Calculated properties

Crystal; Space group; Method; Result
TlPaB2O6; C2/c; r2SCAN meta-GGA; "mean Bader basin volume (Tl) 29.8 Å³; mean Bader basin volume (Pa) 16.0 Å³; mean Bader basin volume (B) 1.7 Å³; mean Bader basin volume (O) 16.6 Å³"
In3KO2F6; P-3m1; r2SCAN meta-GGA; "mean Bader basin volume (K) 20.2 Å³; mean Bader basin volume (In) 12.1 Å³; mean Bader basin volume (O) 17.3 Å³; mean Bader basin volume (F) 16.6 Å³"
SnTiCrO6; P42nm; r2SCAN+U; "mean Bader basin volume (Cr) 6.8 Å³; mean Bader basin volume (Ti) 6.8 Å³; mean Bader basin volume (Sn) 9.7 Å³; mean Bader basin volume (O) 12.1 Å³"
Mn3OF5; P2/m; r2SCAN+U; "mean Bader basin volume (Mn) 9.3 Å³; mean Bader basin volume (O) 14.6 Å³; mean Bader basin volume (F) 13.9 Å³"
In3Zr2Hf; Cmmm; r2SCAN meta-GGA; "mean Bader basin volume (Hf) 19.0 Å³; mean Bader basin volume (Zr) 18.2 Å³; mean Bader basin volume (In) 25.0 Å³"
Sn2MgSrCl8; P2/m; r2SCAN+rVV10; "mean Bader basin volume (Sr) 19.1 Å³; mean Bader basin volume (Mg) 5.7 Å³; mean Bader basin volume (Sn) 22.2 Å³; mean Bader basin volume (Cl) 33.1 Å³"
Yb2BaSi3O10; P21/m; r2SCAN meta-GGA; "mean Bader basin volume (Ba) 24.7 Å³; mean Bader basin volume (Yb) 12.5 Å³; mean Bader basin volume (Si) 2.8 Å³; mean Bader basin volume (O) 15.4 Å³"
C3H8ClNO4; P21/c; r2SCAN+rVV10; "mean Bader basin volume (C) 9.8 Å³; mean Bader basin volume (H) 4.7 Å³; mean Bader basin volume (O) 16.2 Å³; mean Bader basin volume (N) 12.4 Å³; mean Bader basin volume (Cl) 5.4 Å³"
Zn4PdBa2Ge3; P-4m2; r2SCAN meta-GGA; "mean Bader basin volume (Ba) 25.3 Å³; mean Bader basin volume (Pd) 22.4 Å³; mean Bader basin volume (Zn) 16.5 Å³; mean Bader basin volume (Ge) 24.6 Å³"
SnGaZn2Rh4; P4/mmm; r2SCAN meta-GGA; "mean Bader basin volume (Rh) 16.6 Å³; mean Bader basin volume (Zn) 10.6 Å³; mean Bader basin volume (Ga) 11.3 Å³; mean Bader basin volume (Sn) 14.3 Å³"
NbVPd6; P4/mmm; r2SCAN meta-GGA; "mean Bader basin volume (Nb) 12.7 Å³; mean Bader basin volume (V) 10.7 Å³; mean Bader basin volume (Pd) 16.2 Å³"
Al3InSr4; Pmm2; r2SCAN meta-GGA; "mean Bader basin volume (Sr) 24.3 Å³; mean Bader basin volume (In) 49.9 Å³; mean Bader basin volume (Al) 43.1 Å³"
C10H14MgN4O8; P-1; r2SCAN+rVV10; "mean Bader basin volume (Mg) 4.7 Å³; mean Bader basin volume (C) 9.0 Å³; mean Bader basin volume (O) 17.3 Å³; mean Bader basin volume (N) 12.7 Å³; mean Bader basin volume (H) 3.5 Å³"
PuHCl5; C2/c; r2SCAN+rVV10; "mean Bader basin volume (Pu) 18.3 Å³; mean Bader basin volume (H) 2.6 Å³; mean Bader basin volume (Cl) 31.5 Å³"
Fe2Na2OSe2; I4/mmm; r2SCAN meta-GGA; "mean Bader basin volume (Na) 9.2 Å³; mean Bader basin volume (Fe) 10.9 Å³; mean Bader basin volume (O) 12.2 Å³; mean Bader basin volume (Se) 34.8 Å³"
LiTl2IrCl6; P-3m1; r2SCAN+rVV10; "mean Bader basin volume (Li) 3.4 Å³; mean Bader basin volume (Tl) 30.6 Å³; mean Bader basin volume (Ir) 14.5 Å³; mean Bader basin volume (Cl) 26.5 Å³"
Rh3YC; Pm-3m; r2SCAN meta-GGA; "mean Bader basin volume (Y) 13.2 Å³; mean Bader basin volume (Rh) 16.9 Å³; mean Bader basin volume (C) 7.7 Å³"
GaScCs2Se4; Fddd; r2SCAN+rVV10; "mean Bader basin volume (Cs) 41.0 Å³; mean Bader basin volume (Sc) 11.9 Å³; mean Bader basin volume (Ga) 14.5 Å³; mean Bader basin volume (Se) 42.8 Å³"
Ga3Rh2; I4/mmm; r2SCAN meta-GGA; "mean Bader basin volume (Rh) 16.9 Å³; mean Bader basin volume (Ga) 12.1 Å³"
Na2TiO6H6; R-3; r2SCAN+rVV10; "mean Bader basin volume (Na) 7.9 Å³; mean Bader basin volume (Ti) 6.8 Å³; mean Bader basin volume (O) 15.8 Å³; mean Bader basin volume (H) 2.3 Å³"
C17H18O3; Cc; r2SCAN+rVV10; "mean Bader basin volume (C) 9.8 Å³; mean Bader basin volume (H) 6.4 Å³; mean Bader basin volume (O) 14.2 Å³"
PbTi2C MAX phase; -; r2SCAN meta-GGA; "mean Bader basin volume (Ti) 10.2 Å³; mean Bader basin volume (Pb) 27.6 Å³; mean Bader basin volume (C) 14.4 Å³"
AgNi3La2Ge4; P-4m2; r2SCAN meta-GGA; "mean Bader basin volume (La) 20.9 Å³; mean Bader basin volume (Ni) 14.9 Å³; mean Bader basin volume (Ag) 18.8 Å³; mean Bader basin volume (Ge) 18.5 Å³"
Mn3O5B; Pbam; r2SCAN+U; "mean Bader basin volume (Mn) 9.1 Å³; mean Bader basin volume (B) 1.6 Å³; mean Bader basin volume (O) 12.8 Å³"